DFT results

LDA run on polar orthorhombic (Pca21) HfO2 with Sn on 3.12% of the cation sites, stress-free, one quasi-random Hf31SnO64 cell (remark: not checked against measurements) finished: cell length a = 5.184 Å, b-axis lattice constant = 4.977 Å, c-axis length = 4.999 Å